wurtzite GaN (P63mc), interstitial O, charge -2, C3v symmetry by HSE06 at r2SCAN's lattice -> average distance between the defect O atom and 3 neighboring Ga atoms 1.885 Å
BeTe (beryllium telluride) (F$\bar{4}$3m, #216), fully relaxed (111)[$\bar{1}$$\bar{1}$2] shear deformation by GGA-PBEsol (remark: the same calculation in r2SCAN missed its lab check) -> ideal shear strength (first maximum of the true stress) 11.0 GPa
RhCl(CO)* ⟶ RhCl* + CO* on Al/Rh-terminated RhAl(110) with an Cl areal density of 4.0 atoms per nm², A = 1.01 nm² by r2SCAN+rVV10//rev-vdW-DF2 (remark: the same calculation in rev-vdW-DF2 missed its lab check on clean surfaces' barriers; the layer rearranges into a higher form than its reference, and a lower one may exist; the barrier may be too high, as the path starts above the reactants' lowest state) -> activation energy from the adsorbed reactant 1.00 eV
an intermediate of the gas-phase ligand exchange Ta(N(CH3)2)5 + SiH2Cl2 → TaH(N(CH3)2)4 + SiHCl2N(CH3)2, singlet, with both the old and the new bonds by ωB97M-V//ωB97X-D3(BJ) (remark: not checked against measurements) -> ΔH(298 K) relative to separated reactants -29.2 kJ/mol
Si$_{2}$CN$_{4}$ (silicon carbodiimide nitride) (Aea2, #41), substitutional vanadium on the C site by G₀W₀@r2SCAN + r2SCAN relaxation energies (remark: less sure for a partly filled d or f shell; the host's gap may be too narrow; not converged with the cell's size; not checked against measurements) -> donor level (+/0) above E$_{v}$ 2.94 eV, acceptor level (0/−) above E$_{v}$ 4.45 eV, double acceptor level (−/2−) above E$_{v}$ 4.68 eV
hafnon (hafnium orthosilicate), substitutional F on the O site paired with substitutional Ti on the Hf site (F$_{\mathrm{O}}$–Ti$_{\mathrm{Hf}}$), charge 0, Cs symmetry, local vibrational mode: the only one, mainly a stretch of Si-F, in a phonon gap by RPBE at r2SCAN's lattice (remark: its lab check passed, but had no case like this) -> harmonic frequency ω 748 1/cm
zinc-blende aluminum arsenide, substitutional Ni on the Al site (Ni$_{\mathrm{Al}}$), charge-state-specific ground-state geometry by HSE (remark: not checked against measurements) -> relaxation volume ΔV$_{rel}$ of the -1 charge state, Fermi energy at the valence band edge -1.9 Å3, relaxation volume in charge state -1 with the Fermi level at the conduction band minimum 1.5 Å3, strain derivative of the defect formation energy, dE_f/dε, for biaxial tension in the (001) plane, q = -1, E$_{F}$ at the VBM 9 meV/%, strain derivative of the defect formation energy for uniaxial stress along [110] (tensile strain positive), charge state -1, E$_{F}$ at the VBM, minimum over defect orientations -8 meV/%, maximum strain derivative of the defect formation energy over orientations, uniaxial tension along [110], charge state -1, Fermi level at the VBM 17 meV/%
(101) face of α-cristobalite (SiO$_{2}$) bearing 4.9 NH$_{2}$ per square nanometre, reaction N-H* + SiH(NMe2)3 → N-SiH(NMe2)2* + HNMe2 (first ligand exchange), simulation cell of area 1.63 nm² by rev-vdW-DF2//r2SCAN+rVV10 (remark: r2SCAN+rVV10 missed its lab check on barriers; the surface is metastable, as it has a lower form) -> E$_{act}$ (adsorbed reactants → TS) 1.43 eV, relative energy of the TS (separated reactants = 0) 0.65 eV, reverse energy barrier from the product state before desorption 1.39 eV, overall E$_{a}$ (max. rise from any state to a later state, incl. desorption) 1.43 eV
rupture of the silicon–oxygen bond of the low-k organosilicate model compound Si(CH$_{3}$)$_{2}$(OH)-OSi(OH)$_{3}$ by the F⁻ anion in an aqueous medium, with 3 extra explicit water molecules and 1 M etchant, via an associative route by ωB97M-V/SMD//B3LYP-D4 (remark: this method missed its lab check) -> ΔG‡ at 25 °C (maximum rise in G from the reactants or any prior minimum) 70.0 kJ/mol, log10 of the per-bond transition state theory rate in s⁻¹ at 25 °C in 1 M etchant 0.5, log10 of the dilute-limit bimolecular TST rate constant per bond in M⁻¹ s⁻¹ at 25 °C 0.5
exchange reaction HfF$_{4}$(g) + SnCl$_{4}$(g) → HfClF$_{3}$(g) + SnCl$_{3}$F(g) by CCSD(T)//ωB97X-D3(BJ) (remark: not checked against measurements; its basis overbinds saddles with such heavy atoms, so the barrier is probably too low) -> ΔH$_{TS}$ (298 K, singlet, step 1 of 2, vs. separated reactants) -12.2 kJ/mol
Mg impurity at the hcp Ru (11$\bar{2}$2)[1$\bar{1}$00] symmetric tilt GB, sitting substitutionally on Ru positions, solute excess counted as 1.06 solute atoms per nm² by PBEsol + Landauer transport (remark: the same calculation in r2SCAN missed its lab check on pure metals' clean boundaries; may not be converged) -> solute-induced increase in specific grain boundary resistance 0.095 fΩ m², RA 0.488 fΩ m², mean reflection coefficient for electrons 44.9 %, G/A (Landauer) 0.9208 ×10¹⁵ S/m²
A-lanthanum(III) oxide, substitutional Y on the La site paired with a vacancy on the O sublattice (Y$_{\mathrm{La}}$–V$_{\mathrm{O}}$), charge -1, spin 1/2, on the O site with 6 La at a mean 2.73 Å, about C1 symmetry, nucleus: La with 7 O at 2.31 to 2.76 Å, 6.74 Å from the atom with the most spin by HSE (remark: this charge is never the stable one; the defect's images may have set the spin's place; the isotropic part lacks core polarization) -> isotropic part of the ¹³⁹La hyperfine tensor 17.7 MHz, axial component T of the ¹³⁹La A-tensor (A∥ = a$_{iso}$ + 2T) -0.30 MHz
Al(CH$_{3}$)$_{2}$Cl* ⟶ Al(CH$_{3}$)$_{2}$* + Cl* on a 10.0 nm⁻² Cl-precovered, Al-terminated Al$_{3}$Ti(110) surface, A = 1.4 nm² by optB88-vdW//rev-vdW-DF2 (remark: the same calculation in rev-vdW-DF2 missed its lab check on clean surfaces' barriers; the surface itself rearranges; counts from the reactant's rearranged layer; may include a further rebuilding of the surface; the clean surface's value is doubtful) -> difference in gas-referenced transition-state energy between the covered and clean surfaces (covered − clean) 3.60 eV
α-Al2O3 (R-3c), Te on O's site, net spin 1 μB at charge +3 and 0 μB at charge +2, in a metastable form at charge +2 by HISS (remark: one charge is never the lowest (negative U); this method missed its lab check) -> triple donor level (3+/2+) above E$_{v}$ 4.20 eV, triple donor level (3+/2+) below E$_{c}$ 5.25 eV
c-silicon, substitutional S impurity paired with a substitutional Te impurity (S$_{\mathrm{Si}}$–Te$_{\mathrm{Si}}$), charge-state-specific ground-state geometry by DD-r2SCAN -> lowest eigenvalue of the elastic dipole tensor in charge state 0 (positive for lattice expansion) 5.1 eV, middle principal value of the elastic dipole tensor P$_{ij}$ at q = 0 (positive = expands the crystal) 5.1 eV, P$_{1}$ in the 0 charge state (elastic dipole principal values ordered P$_{1}$ ≥ P$_{2}$ ≥ P$_{3}$, positive for dilatation of the crystal) 9.0 eV
TiN(111) (1 ML NH on the next-layer N sites), band of the antisymmetric Ti-N stretch of NH bonded to three Ti (mixed with the antisymmetric Ti-N stretch of N bonded to Mo and three Ti; 13 modes per cell) at the reacting site after the step N-H* + MoO2Cl2 → N-MoO2Cl* + HCl, simulation cell of 0.9 nm² by r2SCAN+rVV10 (remark: such values missed their lab check in r2SCAN+rVV10; an idealized termination; the product may have lower forms; less sure, as it couples to atoms that were held) -> harmonic frequency ω of the band's lowest-frequency mode 413 1/cm, maximum harmonic wavenumber among the band's modes 486 1/cm
zinc-blende GaSb (F-43m), Bi on Sb's site by DD-RSH-CAM -> only stable charge state q 0.00 e
amorphous In-Ga-Zn oxide (In:Ga:Zn = 2:3:1), O atom (neighbours Ga at 1.88 Å (which has 5 O), Zn at 1.97 Å (4 O), Zn at 2.01 Å (4 O), Ga at 2.06 Å (5 O)), defect-free, quenched sample 5 by LAK ΔSCF on r2SCAN geometries (remark: not checked against measurements; a learned potential made the glass) -> oxygen 1s core-level binding energy minus its mean value in the film without defects 0.24 eV
GB diffusion of Mg in the Σ5 (310)[001] symmetric tilt GB of fcc Rh by GGA-PBEsol (remark: the same calculation in r2SCAN missed its lab check) -> energy difference between substitutional Mg and the most stable state of Mg there 0.00 eV, energy of the Mg_Rh–V_Rh pair relative to the most stable Mg state there 1.29 eV, interstitial or interstitialcy Mg defect energy, with the most stable Mg state there as zero 1.04 eV
interstitial boron just below the copper (100) surface, 1.7 × 10¹⁴ B atoms/cm², most stable position down to a depth of 2.15 Å by rev-vdW-DF2 (remark: a host atom moved far off its site; metastable, as a structure with a displaced host atom lies lower) -> lowest of three vibrational eigenfrequencies with only the B atom free to move 328 1/cm, B vib. freq. (fixed host, 2nd highest of 3 modes) 417 1/cm, wavenumber ν̃ of the highest of three localised boron vibrations in a static lattice 597 1/cm
amorphous In-Ga-Zn oxide (In:Ga:Zn = 3:1:1), In atom (bonded to 5 O and 1 H; to 5 O without the defect; 2.40 Å from the defect) at an O vacancy holding one H (charge -1; as H on metal; the missing O was bonded to 4 In; nearest metals In at 2.1 Å, In at 2.1 Å, In at 2.5 Å, In at 2.6 Å and In at 2.8 Å) by r²SCAN (remark: such values missed their lab check, which had only other elements; a learned potential made the glass; it may ionize in a larger cell; metals trap two of the electrons, and in HSE06 such forms are almost never as stable as charge +1) -> ¹¹⁵In nuclear quadrupole coupling constant (C_Q) -248 MHz, electric field gradient asymmetry parameter 0.74
bare (111)-oriented Ir, band of the rock of CH3 bonded to N (the 3rd highest in wavenumber of 3 such; 5 modes per cell) at the reacting site after the step Ti(NMe2)4 → Ti(NMe2)3* + NMe2*, simulation cell of 1.0 nm² by r2SCAN+rVV10 (remark: not checked against measurements; the product may have lower forms) -> IR band intensity per simulation cell (electric field along the surface normal) 1.2 km/mol
amorphous oxide with a metal composition of In:Ga:Zn = 3:1:2, Zn atom (neighbours O at 1.95, 2.02 and 2.03 Å; H at 1.75 Å; nearest metal In at 2.93 Å; 1.74 Å from the defect) at an O vacancy holding one H (charge -1; as H on metal; the missing O was bonded to 1 In and 3 Zn; nearest metals Zn at 1.7 Å, Zn at 1.9 Å, In at 2.0 Å, Zn at 2.1 Å and Zn at 3.3 Å) by HSE06 on r2SCAN geometries (remark: such values missed their lab check; a learned potential made the glass; it may ionize in a larger cell; metals trap two of the electrons, and in HSE06 such forms are almost never as stable as charge +1) -> QCC C_Q for Zn-67 -16.0 MHz, electric field gradient asymmetry parameter 0.82
vapor-phase conversion of IrCl(CO)$_{3}$ and CH$_{3}$ into Ir(CO)$_{3}$ and CH$_{3}$Cl by an abstraction mechanism by ωB97X-D3(BJ) -> activation entropy at 298 K and 1 bar relative to the separated reactants on the doublet surface -111.0 J/(mol K), ZPE contribution to ΔH‡ relative to the separated reactants on the doublet surface 9.6 kJ/mol
gaseous InMe2Et, name: ethyldimethylindium by G0W0@ωB97X-D3(BJ)//ωB97X-D3(BJ) -> vertical ionization energy from occupied level 1 (counted from the HOMO, degenerate levels as one) 8.8 eV
Pca2_1 HfO$_{2}$:(Y,Gd) with 6.25% Y and 6.25% Gd on the cation sublattice and 3.12% charge-compensating V_O on the O sublattice, unstressed, one Hf$_{28}$Y$_{2}$Gd$_{2}$O$_{62}$ SQS, uniform polarization inversion, polar → tetragonal → reversed polar by GGA-PBEsol (remark: not checked against measurements) -> activation barrier for ferroelectric switching 38.7 meV per formula unit, energy difference between the reversed and initial states at fixed dopant positions 33.8 meV per formula unit, switched charge density along c divided by two (P$_{s}$) 38.2 μC cm⁻²
HfZrO4 (Pc), Ti on Hf's site next to interstitial H, polar orthorhombic phase, Hf and Zr in alternate (001) planes, charge 0, spin 1/2, about C1 symmetry, nucleus: Ti with 7 O at 2.08 to 2.36 Å and 1 H at 2.30 Å, part of the defect and with the most spin by HSE (remark: transition-metal guests' couplings missed their lab check; the orbital term is left out, and may be large) -> axial component of the ⁴⁷Ti hyperfine tensor, (A∥ − a$_{iso}$)/2 17.7 MHz
C (carbon) (Fd$\bar{3}$m, #227), substitutional Fe impurity (Fe$_{\mathrm{C}}$), charge -1, spin 1/2, about C3v symmetry, nucleus: C with 3 C at 1.49 Å and 1 Fe at 1.75 Å, 1.75 Å from the atom with the most spin by HSE -> isotropic ¹³C hyperfine coupling constant -5.68 MHz, axial component b of the carbon-13 hyperfine tensor (A∥ = a + 2b) 17.1 MHz, N↑ − N↓ in the atom's Voronoi cell 0.124 electrons, net s-electron spin within the atom's projector augmented-wave sphere 0.002 electrons, local p-channel spin population (PAW-sphere projection) 0.078 electrons
Mo (Im-3m), Ir on Mo's site by r²SCAN (remark: not checked against measurements) -> solution energy of Ir relative to bulk Ir 0.33 eV
polar o-phase ZrO$_{2}$ (Pca21, No. 29) with S at an anion-site fraction of 1.56%, no applied stress, Zr$_{32}$O$_{63}$S supercell, polarization reversed uniformly by way of the tetragonal phase by r2SCAN+rVV10 (remark: not checked against measurements) -> energy difference between the reversed and initial states at fixed dopant positions 0.1 meV per formula unit, switched charge density along c divided by two (P$_{s}$) 56.1 μC cm⁻²
splitting of GaCl$_{2}$(H$_{2}$O)-OGa(OH)$_{2}$(H$_{2}$O) (Ga$_{2}$O$_{3}$ model cluster) at the Ga–O bond by H$_{2}$O$_{2}$ (its O–O bond remaining unbroken) under aqueous conditions, plus 3 explicit H2O, etchant conc. 1 M, route beginning with attachment of the incoming group to the metal by LC-ωPBE-D3(BJ)/SMD//B3LYP-D4 (remark: this method missed its lab check; the metal has fewer neighbors than in many solids, so may react far more easily than its film; the metal may hold too few waters; ωB97M-V's barriers on metals are below measured ones; forms with a further bridge, which can be much lower, were left out) -> ΔG‡ at 25 °C (maximum rise in G from the reactants or any prior minimum) 43.1 kJ/mol, log10 of the per-bond transition state theory rate in s⁻¹ at 25 °C in 1 M etchant 5.2
β-Si$_{3}$N$_{4}$ (10$\bar{1}$0) facet taken from the bare state to a loading of 6.8 adsorbed HBr per nm², removal of one surface atom as SiBr4(g), cell area 1.32 nm² by RPBE//r2SCAN+rVV10 (remark: not checked against measurements; a rebuilt layer, which a real surface needn't reach; an upper bound) -> removal energy at the easiest site found, with any ligands taken from the surface -0.40 eV